Task: estimate the RPBE//r2SCAN+rVV10 result for the reaction GaCl3(TMEDA)* + 3 H* (on O) → Ga vacancy holding 3 H + GaCl3(TMEDA)(g) (TMEDA = tetramethylethylenediamine) at a top Ga atom (originally bonded to 3 O) on bare β-Ga2O3(010) (1.37 nm² cell) (remark: not checked against measurements; a state may be metastable; the surface is metastable, as it has a lower form).
Answer: desorption energy of the etch product 0.16 eV

Q: What does RPBE//r2SCAN+rVV10 give for the reaction Hf(NMe2)4* → Hf vacancy + Hf(NMe2)4(g) at a top Hf atom (originally bonded to 5 F and 1 O) on amorphous-phase HfO₂, θ(F) = 6.7 nm⁻² (1.19 nm² cell) (remark: not checked against measurements; a state may be metastable; one patch of a glass that a learned potential made; the surface is metastable, as it has a lower form)?
A: The desorption energy of the etch product is 0.32 eV.

Q: What does RPBE//r2SCAN+rVV10 give for the reaction Al(py)* + 3 F* → Al vacancy + AlF3(py)(g) (py = pyridine) at a top Al atom (originally bonded to 5 F) on α-AlF3(01-12) at its fivefold site (1.92 nm² cell) (remark: not checked against measurements)?
A: The desorption energy of the etch product is 2.74 eV.

Q: What does ωB97M-V//r2SCAN+rVV10 give for the reaction Hf(tfac)* + 3 F* → Hf vacancy + HfF3(tfac)(g) (tfac = trifluoroacetylacetonate) at a top Hf atom (originally bonded to 6 F) on (100)-oriented HfF₄ surface (1.52 nm² cell) (remark: not checked against measurements)?
A: The desorption energy of the etch product is 4.51 eV.

Task: estimate the rev-vdW-DF2//r2SCAN+rVV10 result for the reaction Zr(acac)* + 3 F* → ZrF3(acac)(g) at the added Zr atom (originally bonded to 6 F) on β-ZrF₄(100) with one ZrF₄ adunit (1.54 nm² cell) (remark: not checked against measurements).
Answer: desorption energy of the etch product 1.92 eV

Q: What does HSE06-D3(BJ)//r2SCAN+rVV10 give for the reaction Al(OCH3)3* → Al vacancy + Al(OCH3)3(g) at a top Al atom (originally bonded to 2 O and 2 F) on amorphous-phase Al₂O₃, θ(F) = 7.2 nm⁻² (1.11 nm² cell) (remark: not checked against measurements; a state may be metastable; one patch of a glass that a learned potential made; the surface is metastable, as it has a lower form)?
A: The desorption energy of the etch product is 3.31 eV.